- CaFeAs2O6 (R3): PBEsol (remark: doubtful: the gap is so narrow that the bands may be inverted) hole conductivity effective mass (directional harmonic mean) 2.320 m₀
- LaMnTiSi2 (I-4m2): MS-PBEl (remark: doubtful) calculated band-gap energy 0.00 eV
- tetragonal Mo2RhTa3 (P4/mmm): LDA (remark: doubtful: it includes the strain energy of another functional's geometry) ΔEf -0.27 eV atom⁻¹
- monoclinic C4H10F4GeS2 (P21/c), at 1.5 GPa: SevenNet-0+D3(BJ) (machine-learned potential) lowest zone-center optical phonon frequency (negative if imaginary) 41.05 1/cm
- cubic CoPtTiZn (F-43m): GAM (remark: not the ground state) bulk modulus B 146 GPa
- tetragonal Cu3Ge2O6Zn (P4mm): rVV10 volume per atom 13.9 Å3/atom
- trigonal CoIn3Ir2 (P-3m1): HSE06 (remark: doubtful: it includes the strain energy of another functional's geometry) ΔEf -0.21 eV atom⁻¹
- BaMn2Al2 (I4/mmm): PBEsol volume per atom 21.5 Å3/atom
- tetragonal Al2Pd5U (I4/mmm), biaxial ε∥ = +0.75%, (110) plane: PBEsol+SOC net magnetic moment μ 0.21 μB per atom
- tetragonal Ca4Hf3O10 (I4/mmm): MACE-MPA-0 (machine-learned potential) lowest zone-center optical phonon frequency (negative if imaginary) -148.4 1/cm
- orthorhombic palladium disulfide (Pnnm): PBEsol DOS near EF (about ±0.2 eV) 0.527 states/eV per atom
- rhombohedral As5GaSc2Y2 (R-3m): PBEsol volume per atom 21.2 Å3/atom